Calculated properties

Crystal & Symmetry & Case & Method & Result \\
\hline
LaTeI & No. 14 & gap: HSE06, wavelength: 589, thickness: 500 & r²SCAN+D4 with independent particles and HSE06's gap, at 589 nm & refractive index at 589 nm (for photon energies below the direct gap) 2.85; birefringence at 589 nm (if below the direct band gap) 0.378 \\
Ag2MnF6 & No. 136 & - & r²SCAN+U & volume per atom 15 Å³/atom \\
K2MoTcO6 & No. 225 & - & r²SCAN+U & volume per atom 12 Å³/atom \\
KBiGeS4 & No. 14 & - & a fit to the RPA's screening (on r²SCAN's bands) & inverse screening length 1.20 Å⁻¹ \\